Simulation summary

formula; symmetry; case; theory; result
GeSi2O6; C2/c, monoclinic; -; r2SCAN+rVV10, averaged at 300 K; mean hole effective mass mh* 2.86 m0
CdSn2As2; R-3m, rhombohedral; (01-15) slab; DFT-r2SCAN; adsorption energy of the undissociated H2O molecule with the r²SCAN meta-GGA -0.38 eV